Simulation summary

We ran r2SCAN+rVV10 on H2 adsorbed on W(110), with half a layer of O in threefold hollows (2×1) (coverage 0.88 per nm², intact) (remark: not checked against measurements; at best metastable, as a reacted form is lower in r2SCAN+rVV10) and found that its energy of adsorption, negative when adsorption is favorable is -0.06 eV.